Calculated properties

crystal & system & theory & remark & initial-state ΔBE(O 1s) vs. the O mean in the defect-free film [eV] & defect-induced initial-state shift in the O 1s binding energy of the same atom [eV] \\
\hline
non-crystalline Ga-Zn oxide of metal composition Ga:Zn = 1:1 & O atom (bonded to 2 Ga and 1 Zn; 3.51 Å from the defect) at interstitial H (charge +1; as a hydroxyl; nearest metals Zn at 2.5 Å, Ga at 2.5 Å, Ga at 2.5 Å, Ga at 2.6 Å and Zn at 2.8 Å) & r²SCAN & not checked against measurements; a learned potential made the glass; includes a lasting rearrangement of the glass; without the cell's charged background, about 0.2 eV higher per unit of positive charge; with the core hole its sign may differ & 0.13 & -0.07 \\
amorphous In-Ga-Zn oxide (In:Ga:Zn = 2:1:3) & O atom (bonded to 2 In, 1 Ga and 1 Zn; 2.89 Å from the defect) at an O vacancy holding one H (charge +1; as H on metal; the missing O was bonded to 2 In and 2 Zn; nearest metals Zn at 2.0 Å, In at 2.1 Å, In at 2.4 Å, Zn at 2.5 Å and Zn at 3.5 Å) & r²SCAN & not checked against measurements; a learned potential made the glass; without the cell's charged background, about 0.2 eV higher per unit of positive charge; with the core hole its sign may differ & -0.06 & 0.10 \\
amorphous In-Ga-Zn oxide (In:Ga:Zn = 1:2:1) & O atom (bonded to 3 Ga; 3.88 Å from the defect) at an O vacancy holding two H (charge +2; as one H on metal and a hydroxyl; the missing O was bonded to 2 In, 1 Ga and 1 Zn; nearest metals Zn at 2.0 Å, In at 2.2 Å, In at 2.3 Å, Ga at 2.5 Å and In at 3.4 Å) & r²SCAN & not checked against measurements; a learned potential made the glass; without the cell's charged background, about 0.2 eV higher per unit of positive charge; with the core hole its sign may differ & 0.67 & 0.13 \\
amorphous mixed oxide of indium, gallium and zinc in the atomic proportions 1:4:1 & O atom (bonded to 2 Ga and 1 Zn; 3.91 Å from the defect) at interstitial H (charge +1; as a hydroxyl; nearest metals Ga at 2.3 Å, Ga at 2.4 Å, Ga at 2.7 Å, Ga at 3.0 Å and Ga at 3.0 Å) & r²SCAN & not checked against measurements; a learned potential made the glass; without the cell's charged background, about 0.2 eV higher per unit of positive charge; with the core hole its sign may differ & -0.45 & 0.09 \\
amorphous Ga2O3 & O atom (bonded to 3 Ga; 3.64 Å from the defect) at interstitial H (charge -1; as a hydroxyl; nearest metals Ga at 2.3 Å, Ga at 2.5 Å, Ga at 2.7 Å, Ga at 2.8 Å and Ga at 3.0 Å) & r²SCAN & not checked against measurements; a learned potential made the glass; metals trap two of the electrons; includes a lasting rearrangement of the glass; without the cell's charged background, about 0.2 eV higher per unit of positive charge; with the core hole its sign may differ & 0.10 & 0.14 \\
non-crystalline Ga-Zn oxide of metal composition Ga:Zn = 5:1 & O atom (bonded to 2 Ga and 2 Zn; 3.36 Å from the defect) at interstitial H (charge -1; as a hydroxyl; nearest metals Ga at 2.3 Å, Zn at 2.4 Å, Ga at 2.6 Å, Ga at 3.1 Å and Zn at 3.2 Å) & r²SCAN & not checked against measurements; a learned potential made the glass; metals trap two of the electrons; without the cell's charged background, about 0.2 eV higher per unit of positive charge; with the core hole its sign may differ & -0.08 & 0.02 \\
amorphous mixed oxide of indium, gallium and zinc in the atomic proportions 3:2:1 & O atom (bonded to 2 In and 2 Ga; 3.71 Å from the defect) at an O vacancy holding two H (charge 0; as two H on metals; the missing O was bonded to 2 In and 1 Ga; nearest metals Ga at 2.0 Å, In at 2.0 Å, In at 2.2 Å, Ga at 3.2 Å and Ga at 3.4 Å) & r²SCAN & not checked against measurements; a learned potential made the glass; with the core hole its sign may differ & 0.21 & -0.08 \\
non-crystalline Ga-Zn oxide of metal composition Ga:Zn = 2:1 & O atom (bonded to 2 Ga and 2 Zn; 2.91 Å from the defect) (the higher in shift of 2 such) at an O vacancy holding one H (charge +1; as H on metal; the missing O was bonded to 3 Ga; nearest metals Ga at 1.6 Å, Ga at 2.7 Å, Ga at 3.2 Å, Ga at 3.4 Å and Zn at 3.4 Å) & r²SCAN & not checked against measurements; a learned potential made the glass; without the cell's charged background, about 0.2 eV higher per unit of positive charge; with the core hole its sign may differ & 0.30 & -0.03 \\
non-crystalline In-Ga oxide of metal composition In:Ga = 1:1 & O atom (bonded to 1 In and 2 Ga; 3.60 Å from the defect) at interstitial H (charge -1; as a hydroxyl; nearest metals In at 2.4 Å, Ga at 2.6 Å, In at 2.8 Å, Ga at 3.1 Å and Ga at 3.3 Å) & r²SCAN & not checked against measurements; a learned potential made the glass; metals trap two of the electrons, and in HSE06 such forms are almost never as stable as charge +1; without the cell's charged background, about 0.2 eV higher per unit of positive charge; with the core hole its sign may differ & -0.08 & 0.35 \\
amorphous InGaZnO4 & O atom (bonded to 1 In, 2 Ga and 1 Zn; 2.40 Å from the defect) at an O vacancy holding one H (charge -1; as H on metal; the missing O was bonded to 2 Ga and 1 Zn; nearest metals Ga at 1.4 Å, Zn at 1.9 Å, Ga at 2.3 Å, Ga at 3.0 Å and Zn at 3.4 Å) & r²SCAN & not checked against measurements; a learned potential made the glass; it may ionize in a larger cell; metals trap two of the electrons, and in HSE06 such forms are almost never as stable as charge +1; without the cell's charged background, about 0.2 eV higher per unit of positive charge; with the core hole its sign may differ & 0.11 & -0.22 \\
amorphous mixed oxide of indium, gallium and zinc in the atomic proportions 1:3:2 & O atom (bonded to 1 In and 2 Ga; 3.92 Å from the defect) (the lower in shift of 2 such) at interstitial H (charge +1; as a hydroxyl; nearest metals Ga at 2.4 Å, Ga at 2.5 Å, Ga at 2.5 Å, Zn at 2.6 Å and In at 3.1 Å) & r²SCAN & not checked against measurements; a learned potential made the glass; without the cell's charged background, about 0.2 eV higher per unit of positive charge; with the core hole its sign may differ & -0.07 & 0.10 \\
amorphous In-Ga oxide (In:Ga = 2:1) & O atom (bonded to 2 In and 1 Ga; 3.04 Å from the defect) at an O vacancy holding one H (charge -1; as H on metal; the missing O was bonded to 1 In and 2 Ga; nearest metals Ga at 1.8 Å, Ga at 2.0 Å, In at 2.4 Å, Ga at 2.8 Å and In at 3.1 Å) & r²SCAN & not checked against measurements; a learned potential made the glass; it may ionize in a larger cell; metals trap two of the electrons, and in HSE06 such forms are almost never as stable as charge +1; without the cell's charged background, about 0.2 eV higher per unit of positive charge; with the core hole its sign may differ & 0.01 & -0.19 \\
amorphous mixed oxide of indium, gallium and zinc in the atomic proportions 2:3:1 & O atom (bonded to 1 In and 2 Ga; 2.98 Å from the defect) at an O vacancy (charge 0; the missing O was bonded to 1 In, 2 Ga and 1 Zn; nearest metals In at 1.6 Å, Ga at 1.7 Å, Ga at 2.3 Å, Zn at 2.8 Å and Ga at 3.4 Å) & r²SCAN & not checked against measurements; a learned potential made the glass; with the core hole its sign may differ & 0.12 & -0.11 \\
non-crystalline In-Ga oxide of metal composition In:Ga = 1:5 & O atom (bonded to 1 In and 3 Ga; to 1 In and 2 Ga without the defect; 3.80 Å from the defect) at an O vacancy (charge 0; the missing O was bonded to 4 Ga; nearest metals Ga at 1.5 Å, Ga at 2.0 Å, Ga at 2.3 Å, Ga at 2.4 Å and Ga at 3.3 Å) & r²SCAN & not checked against measurements; a learned potential made the glass; with the core hole its sign may differ & -0.25 & 0.21 \\
amorphous mixed oxide of indium, gallium and zinc in the atomic proportions 3:1:1 & O atom (bonded to 3 In and 1 Zn; 3.12 Å from the defect) at an O vacancy with one H 2.7 Å away (charge -1; as H on metal; the missing O was bonded to 4 In; the metals nearest to the vacant site are In at 1.9 Å, In at 2.3 Å, In at 2.6 Å, In at 2.7 Å and In at 2.8 Å) & r²SCAN & not checked against measurements; a learned potential made the glass; it may ionize in a larger cell; metals trap two of the electrons, and in HSE06 such forms are almost never as stable as charge +1; without the cell's charged background, about 0.2 eV higher per unit of positive charge; with the core hole its sign may differ & 0.15 & 0.20 \\
amorphous mixed oxide of indium, gallium and zinc in the atomic proportions 5:1:6 & O atom (bonded to 4 In; 3.51 Å from the defect) at an O vacancy holding two H (charge +2; as one H on metal and a hydroxyl; the missing O was bonded to 2 In and 1 Ga; nearest metals Ga at 1.8 Å, In at 2.3 Å, In at 2.4 Å, Zn at 3.4 Å and Zn at 3.7 Å) & r²SCAN & not checked against measurements; a learned potential made the glass; without the cell's charged background, about 0.2 eV higher per unit of positive charge; with the core hole its sign may differ & 0.14 & -0.06 \\
amorphous In-Zn oxide (In:Zn = 2:1) & O atom (of a hydroxyl; neighbours Zn at 1.96 Å (which has 4 O), In at 2.18 Å (6 O); H at 0.979 Å; 0.98 Å from the defect) at interstitial H (charge +1; as a hydroxyl; nearest metals Zn at 2.4 Å, Zn at 2.5 Å, In at 2.6 Å, Zn at 2.6 Å and Zn at 3.0 Å) & r²SCAN & not checked against measurements; a learned potential made the glass; without the cell's charged background, about 0.2 eV higher per unit of positive charge; with the core hole its sign may differ & 0.64 & 0.50 \\
amorphous mixed oxide of indium, gallium and zinc in the atomic proportions 4:1:1 & O atom (bonded to 2 In, 1 Ga and 1 Zn; 2.69 Å from the defect) at interstitial H (charge +1; as a hydroxyl; nearest metals In at 2.7 Å, Zn at 2.7 Å, Zn at 2.8 Å, In at 2.8 Å and In at 2.9 Å) & r²SCAN & not checked against measurements; a learned potential made the glass; without the cell's charged background, about 0.2 eV higher per unit of positive charge; with the core hole its sign may differ & 0.41 & 0.09 \\
non-crystalline In-Zn oxide of metal composition In:Zn = 1:1 & O atom (bonded to 2 In and 2 Zn; 2.97 Å from the defect) at interstitial H (charge -1; as H on metal; nearest metals Zn at 1.6 Å, Zn at 1.6 Å, In at 2.9 Å, In at 2.9 Å and In at 3.2 Å) & r²SCAN & not checked against measurements; a learned potential made the glass; usually not the lowest form at this charge; includes a lasting rearrangement of the glass; without the cell's charged background, about 0.2 eV higher per unit of positive charge; with the core hole its sign may differ & 0.18 & -0.11 \\